DFT (r2SCAN) predicts that Mg on Si's site next to interstitial H in alpha-quartz SiO2 (P3221) (net spin 1 μB at charge +2 and 0 μB at charge +1) (remark: it has rearranged away from the named sites; the same atoms are lower as another defect; one charge would lose its carrier to a band; from an extrapolated curve; such values missed their lab check) has an E(q = +2, Req of q = +1) − E(q = +2, Req of q = +2) of 1.11 eV and a mean number of phonons emitted (Huang–Rhys factor) on relaxing in charge state +2 from the charge +1 geometry of 29. transition-state theory on RPBE//r²SCAN+rVV10 gives the etch step (*Si)GeHCl2 + HF(g) → *SiH + GeHCl2F(g) (HF breaking the last Ge-Si back bond) on Si(111):H (1 H per top Si) (1.15 nm² cell) (remark: r2SCAN+rVV10 missed its lab check on barriers) a log10 of the reaction rate per free site in s⁻¹ from the gas phase at 1 Torr and 25 °C of -28.7, a log10 of the reaction rate per free site in s⁻¹ from the gas phase at 1 Torr and 250 °C of -15.2 and a log10 of the reaction rate per free site in s⁻¹ from the gas phase at 1 Torr and 600 °C of -7.9. RPBE//rev-vdW-DF2 gives HCOO* on Pt(111) (1.29 nm² cell) an integral formation energy per adsorbate at 0.8 nm⁻² coverage, vs. H₂O(g), CH₄(g) and H₂(g) of 2.60 eV, an integral formation energy per adsorbate at 2.3 nm⁻² coverage, vs. H₂O(g), CH₄(g) and H₂(g) of 2.64 eV, an integral formation energy per adsorbate at 3.9 nm⁻² coverage, vs. H₂O(g), CH₄(g) and H₂(g) of 2.65 eV, an integral formation energy per adsorbate at 4.7 nm⁻² coverage, vs. H₂O(g), CH₄(g) and H₂(g) of 2.70 eV, an integral formation energy per adsorbate at 6.2 nm⁻² coverage, vs. H₂O(g), CH₄(g) and H₂(g) of 2.76 eV and an integral formation energy per adsorbate at 7.0 nm⁻² coverage, vs. H₂O(g), CH₄(g) and H₂(g) of 2.79 eV. RPBE//rev-vdW-DF2 gives the reaction Rh(C2H4)2Cp(g) + 2 Al(CH3)3(g) → RhAl(s) + AlCp(g) + 3/2 CH2CHCCH(g) + 2 C2H4(g) + 6 H2(g) (remark: this method missed its lab check, putting depositions too far uphill) a reaction energy (electronic) of 5.06 eV, a Gibbs free energy change at 200 °C for gaseous reactants and products each at 1 bar of -0.28 eV, a Gibbs free energy change at 300 °C for gaseous reactants and products each at 1 bar of -1.16 eV and a Gibbs free energy change at 400 °C for gaseous reactants and products each at 1 bar of -2.05 eV.